Computed values

According to r2SCAN meta-GGA, a Ga atom (bonded to 4 O at 1.81 to 1.89 Å) (the higher in coupling of 2 such) in amorphous In-Ga-O with In:Ga = 1:5 (undefected host, quenched structure no. 3) (remark: such values missed their lab check; a learned potential made the glass) has a C_Q(⁷¹Ga) of -17.5 MHz and an asymmetry ηQ of the quadrupole coupling tensor of 0.45.
According to LAK on r2SCAN geometries, a Ga atom (bonded to 5 O; 3.44 Å from the defect) at an O vacancy holding one H (charge +1; as H on metal; the missing O was bonded to 1 In and 2 Ga; nearest metals Ga at 2.1 Å, In at 2.5 Å, Ga at 2.6 Å, Ga at 3.2 Å and Ga at 3.4 Å) in non-crystalline In–Ga–Zn oxide with [In]:[Ga]:[Zn] = 1:4:1 (remark: such values missed their lab check; a learned potential made the glass; the sign means little, as η is near 1) has a C_Q(⁷¹Ga) of -15.3 MHz.
According to LAK on r2SCAN geometries, a Ga atom (with a share of the trapped electrons; neighbours O at 1.84, 1.90 and 1.93 Å; nearest metal Ga at 2.62 Å; 1.62 Å from the defect) at an O vacancy with one H 2.3 Å away (charge -1; as H on metal; the missing O was bonded to 1 In and 3 Ga; the metals nearest to the vacant site are Ga at 1.6 Å, Ga at 1.7 Å, Ga at 2.3 Å, In at 2.7 Å and Ga at 3.3 Å) in amorphous In-Ga-O with In:Ga = 1:2 (remark: such values missed their lab check; a learned potential made the glass; metals trap two of the electrons, and in HSE06 such forms are almost never as stable as charge +1) has a C_Q(⁷¹Ga) of -13.7 MHz and an asymmetry ηQ of the quadrupole coupling tensor of 0.75.
According to HSE06 on r2SCAN geometries, a Ga atom (bonded to 5 O; 2.24 Å from the defect) at an O vacancy (charge +2; the missing O was bonded to 3 Ga; nearest metals Ga at 1.6 Å, Ga at 2.1 Å, Ga at 2.2 Å, Ga at 3.1 Å and Ga at 3.3 Å) in amorphous Ga2O3 (remark: such values missed their lab check; a learned potential made the glass; includes a lasting rearrangement of the glass) has a C_Q(⁷¹Ga) of 14.1 MHz.
At the HSE06 on r2SCAN geometries level, a Ga atom (bonded to 5 O; to 4 O without the defect; 3.45 Å from the defect) at interstitial H (charge -1; as H on metal; nearest metals Zn at 1.6 Å, Ga at 1.8 Å, Ga at 2.7 Å, Ga at 2.8 Å and Ga at 2.8 Å) in amorphous Ga-Zn oxide (Ga:Zn = 5:1) (remark: such values missed their lab check; a learned potential made the glass; usually not the lowest form at this charge) shows a C_Q(⁷¹Ga) of -8.0 MHz.
According to HSE06 on r2SCAN geometries, a Ga atom (bonded to 4 O; 3.57 Å from the defect) at an O vacancy holding one H (charge -1; as H on metal; the missing O was bonded to 3 Ga; nearest metals Ga at 1.5 Å, Ga at 1.7 Å, Ga at 2.1 Å, Zn at 3.6 Å and Ga at 3.6 Å) in amorphous Ga-Zn-O with Ga:Zn = 2:1 (remark: such values missed their lab check; a learned potential made the glass; metals trap two of the electrons) has a C_Q(⁷¹Ga) of -18.8 MHz.
According to HSE06 on r2SCAN geometries, a Ga atom (bonded to 4 O at 1.83 to 1.89 Å) (the higher in coupling of 2 such) in non-crystalline In–Ga–Zn oxide with [In]:[Ga]:[Zn] = 1:3:2 (undefected host, quenched structure no. 8) (remark: such values missed their lab check; a learned potential made the glass) has a C_Q(⁷¹Ga) of 13.7 MHz.
At the r2SCAN meta-GGA level, a Ga atom (neighbours O at 1.80, 1.89 and 1.92 Å; H at 1.59 and 2.01 Å; nearest metal Ga at 2.91 Å; 1.59 Å from the defect) at an O vacancy holding two H (charge 0; as two H on metals; the missing O was bonded to 2 In and 1 Ga; nearest metals Ga at 1.8 Å, In at 2.1 Å, In at 2.5 Å, Ga at 3.0 Å and Zn at 3.0 Å) in non-crystalline In–Ga–Zn oxide with [In]:[Ga]:[Zn] = 2:3:1 (remark: such values missed their lab check; a learned potential made the glass) shows a C_Q(⁷¹Ga) of 16.3 MHz and an asymmetry ηQ of the quadrupole coupling tensor of 0.72.
At the HSE06 on r2SCAN geometries level, a Ga atom (bonded to 5 O; 3.47 Å from the defect) at an O vacancy holding one H (charge -1; as H on metal; the missing O was bonded to 1 In, 1 Ga and 2 Zn; nearest metals Zn at 1.3 Å, Ga at 1.9 Å, Zn at 1.9 Å, In at 2.6 Å and Ga at 3.2 Å) in amorphous InGaZnO₄ cooled from the melt at 3 K/ps (remark: such values missed their lab check; a learned potential made the glass; it may ionize in a larger cell; metals trap two of the electrons, and in HSE06 such forms are almost never as stable as charge +1) shows a C_Q(⁷¹Ga) of 12.4 MHz.
According to r2SCAN meta-GGA, a Ga atom (bonded to 4 O at 1.84 to 1.88 Å) in amorphous In-Ga-Zn oxide (In:Ga:Zn = 3:2:1) (defect-free, quenched sample 6) (remark: such values missed their lab check; a learned potential made the glass; the sign means little, as η is near 1) has a C_Q(⁷¹Ga) of -13.6 MHz and an asymmetry ηQ of the quadrupole coupling tensor of 0.99.
According to LAK on r2SCAN geometries, a Ga atom (bonded to 4 O; 3.52 Å from the defect) at an O vacancy (charge +2; the missing O was bonded to 2 Ga and 1 Zn; nearest metals Zn at 2.5 Å, Ga at 2.9 Å, Ga at 2.9 Å, Zn at 2.9 Å and Ga at 3.1 Å) in amorphous Ga-Zn-O with Ga:Zn = 1:1 (remark: such values missed their lab check; a learned potential made the glass; includes a lasting rearrangement of the glass) has a C_Q(⁷¹Ga) of 23.7 MHz.